[transition-state theory on optB88-vdW//r2SCAN+rVV10 (no better than guessing on published processes)] Mo(110) (bare) against a-Si₃N₄ terminated by NH₂ at 4.3 per nm² and NH at 4.3 per nm², initial uptake of tricarbonyl(cycloheptatriene)molybdenum after the inhibitor bis(dimethylamino)dimethylsilane (100 Pa; a layer with a one-molecule gap in each cell wherever it stays), precursor partial pressure 10 Pa (remark: r2SCAN+rVV10 missed its lab check on sticking probabilities; first steps on ideal surfaces, not a film's selectivity; one patch of a glass that a learned potential made; the slab has a lower form; this approach missed its lab check on selectivity; uptake on Mo(110) may be too high): decadic logarithm of the uptake rate ratio r(Mo(110))/r(Si₃N₄) at 150 °C = 12.3, decadic logarithm of the uptake rate ratio r(Mo(110))/r(Si₃N₄) at 250 °C = 11.0, decadic logarithm of the uptake rate ratio r(Mo(110))/r(Si₃N₄) at 350 °C = 10.1